Computed values

At the RPBE level, a cluster of 3 Sb atoms on Ru(0001) precovered with 0.25 ML of O at hcp sites in a (2×2) pattern (not reacted with the substrate) (remark: the same calculation in r2SCAN+rVV10 missed its lab check) shows an energy of the heaped or upright form less the flat-lying form of 2.11 eV.
According to HSE06+D3(BJ)//r2SCAN+rVV10, the MgO(100)-supported Fe_2 cluster (bare support) (not reacted with the substrate) (remark: the same calculation in r2SCAN+rVV10 missed its lab check; the heaped form may be barely stable, or a saddle) has an energy of the heaped or upright form less the flat-lying form of 0.30 eV.